Al (Fm$\bar{3}$m), (111) cleavage through a layer of substitutional Mn on Al sites, 1 Mn per 4 primitive in-plane unit cells (planar density 3.63 × 10¹⁴ cm⁻²), electrically neutral cell, fracture plane between layers initially 2.30 Å apart; r2SCAN (remark: not checked against measurements); relaxed cleavage energy (sum over both faces) 1.971 J/m²
Cu (Fm-3m), cleavage through a sheet of Y on Cu sites in the (111) plane, 4.52 Y per nm² or 1 per 4 primitive cells of the plane, neutral cell, cut between atomic planes 2.06 Å apart; RPBE on rescaled r²SCAN geometries (remark: not checked against measurements); relaxed cleavage energy (sum over both faces) 1.267 J/m²
Co (P6$_{3}$/mmc), (0001) cleavage through a layer of substitutional Sc on Co sites, 1 Sc per 4 primitive in-plane unit cells (planar density 4.78 × 10¹⁴ cm⁻²), electrically neutral cell, fracture plane between layers initially 1.98 Å apart; PBEsol (remark: not checked against measurements); relaxed cleavage energy (sum over both faces) 4.01 J/m²